Calculated properties

According to transition-state theory on RPBE with r²SCAN+rVV10's prefactor, an isolated Cu adatom on a monolayer of Pd grown pseudomorphically on Cu(100) (remark: not checked against measurements; the adatom is partly embedded, or the surface buckles under it; the added element's arrangement is assumed) has a site-to-site jump frequency per path along the easiest direction at 25 °C of 81 s⁻¹, a site-to-site jump frequency per path along the easiest direction at 100 °C of 11000 s⁻¹, a site-to-site jump frequency per path along the easiest direction at 250 °C of 3.1e+06 s⁻¹ and a site-to-site jump frequency per path along the easiest direction at 400 °C of 7.1e+07 s⁻¹.
At the transition-state theory on PBEsol with r²SCAN+rVV10's prefactor level, a single Cu adatom on diamond(111), with one H on each top C atom (remark: the same calculation in r2SCAN+rVV10 missed its lab check on barriers; a lower site between the capping atoms may have been missed; only a scale, as the barrier is under 3 kT) shows a site-to-site jump frequency per path along the easiest direction at 25 °C of 5.8e+11 s⁻¹, a site-to-site jump frequency per path along the easiest direction at 100 °C of 6.3e+11 s⁻¹, a site-to-site jump frequency per path along the easiest direction at 250 °C of 7e+11 s⁻¹ and a site-to-site jump frequency per path along the easiest direction at 400 °C of 7.5e+11 s⁻¹.
At the transition-state theory on PBEsol level, a single Ru adatom on W(110) with Mn in a quarter of its top layer (remark: not checked against measurements; the added element's arrangement is assumed) shows a site-to-site jump frequency per path along the easiest direction at 25 °C of 0.00044 s⁻¹, a site-to-site jump frequency per path along the easiest direction at 100 °C of 0.59 s⁻¹, a site-to-site jump frequency per path along the easiest direction at 250 °C of 2200 s⁻¹ and a site-to-site jump frequency per path along the easiest direction at 400 °C of 210000 s⁻¹.
At the transition-state theory on PBEsol level, a single Cu adatom on the Ru(101̄0) surface (remark: the same calculation in r2SCAN+rVV10 missed its lab check on barriers) shows a site-to-site jump frequency per path along the easiest direction at 25 °C of 4.6e+07 s⁻¹, a site-to-site jump frequency per path along the easiest direction at 100 °C of 4.8e+08 s⁻¹, a site-to-site jump frequency per path along the easiest direction at 250 °C of 6.9e+09 s⁻¹ and a site-to-site jump frequency per path along the easiest direction at 400 °C of 3e+10 s⁻¹.
According to transition-state theory on PBEsol with r²SCAN+rVV10's prefactor, a single Mo adatom on Mo(110) with a 3:1 Mo:Al mixed surface layer (remark: not checked against measurements; the added element's arrangement is assumed) has a site-to-site jump frequency per path along the easiest direction at 25 °C of 1.6e-11 s⁻¹, a site-to-site jump frequency per path along the easiest direction at 100 °C of 7.7e-07 s⁻¹, a site-to-site jump frequency per path along the easiest direction at 250 °C of 0.17 s⁻¹ and a site-to-site jump frequency per path along the easiest direction at 400 °C of 150 s⁻¹.
According to transition-state theory on RPBE with rev-vdW-DF2's prefactor, a single Fe adatom on the bare Ti termination of TiN(111) (remark: the same calculation in r2SCAN+rVV10 missed its lab check on barriers; functionals disagree on its spin; the slab's magnetism may be an artefact) has a site-to-site jump frequency per path along the easiest direction at 25 °C of 1.4e+10 s⁻¹ and a site-to-site jump frequency per path along the easiest direction at 100 °C of 3.9e+10 s⁻¹.
According to transition-state theory on RPBE, a lone Ru adatom on the Au-alloyed Co(0001) surface, with Au in 25% of top-layer sites (remark: not checked against measurements; the added element's arrangement is assumed) has a site-to-site jump frequency per path along the easiest direction at 25 °C of 0.0033 s⁻¹, a site-to-site jump frequency per path along the easiest direction at 100 °C of 3.2 s⁻¹, a site-to-site jump frequency per path along the easiest direction at 250 °C of 8400 s⁻¹ and a site-to-site jump frequency per path along the easiest direction at 400 °C of 660000 s⁻¹.
According to transition-state theory on r²SCAN+rVV10 with PBEsol's prefactor, a single Rh adatom on Rh(111) with a 3:1 Rh:In mixed surface layer (remark: not checked against measurements; the slab's magnetism may be an artefact; the added element's arrangement is assumed) has a site-to-site jump frequency per path along the easiest direction at 25 °C of 19 s⁻¹, a site-to-site jump frequency per path along the easiest direction at 100 °C of 2900 s⁻¹, a site-to-site jump frequency per path along the easiest direction at 250 °C of 900000 s⁻¹ and a site-to-site jump frequency per path along the easiest direction at 400 °C of 2.2e+07 s⁻¹.
At the transition-state theory on RPBE with r²SCAN+rVV10's prefactor level, a single Ir adatom on Ta(110) (remark: the same calculation in r2SCAN+rVV10 missed its lab check on barriers) shows a site-to-site jump frequency per path along the easiest direction at 25 °C of 0.28 s⁻¹, a site-to-site jump frequency per path along the easiest direction at 100 °C of 96 s⁻¹, a site-to-site jump frequency per path along the easiest direction at 250 °C of 75000 s⁻¹ and a site-to-site jump frequency per path along the easiest direction at 400 °C of 3e+06 s⁻¹.
At the transition-state theory on r²SCAN+rVV10 level, a single Ni adatom on monolayer MoS2 under 1.5% of biaxial tension (remark: this method missed its lab check on barriers) shows a site-to-site jump frequency per path along the easiest direction at 25 °C of 0.013 s⁻¹, a site-to-site jump frequency per path along the easiest direction at 100 °C of 11 s⁻¹, a site-to-site jump frequency per path along the easiest direction at 250 °C of 24000 s⁻¹ and a site-to-site jump frequency per path along the easiest direction at 400 °C of 1.7e+06 s⁻¹.
At the transition-state theory on HSE06//r²SCAN+rVV10 with r²SCAN+rVV10's prefactor level, Mo_1 on clean MgO(100) (remark: the same calculation in r2SCAN+rVV10 missed its lab check on barriers) shows a site-to-site jump frequency per path along the easiest direction at 25 °C of 3e+09 s⁻¹, a site-to-site jump frequency per path along the easiest direction at 100 °C of 9.3e+09 s⁻¹ and a site-to-site jump frequency per path along the easiest direction at 250 °C of 3.4e+10 s⁻¹.
According to transition-state theory on HSE06//r²SCAN+rVV10 with r²SCAN+rVV10's prefactor, an isolated Al atom on Cl–Si(111) with one Cl bonded to every outermost Si atom (remark: the same calculation in r2SCAN+rVV10 missed its lab check on barriers; the program warned about an electronic state; may depend on the cell and k-mesh) has a site-to-site jump frequency per path along the easiest direction at 25 °C of 1.1e+10 s⁻¹, a site-to-site jump frequency per path along the easiest direction at 100 °C of 3.2e+10 s⁻¹ and a site-to-site jump frequency per path along the easiest direction at 250 °C of 1.2e+11 s⁻¹.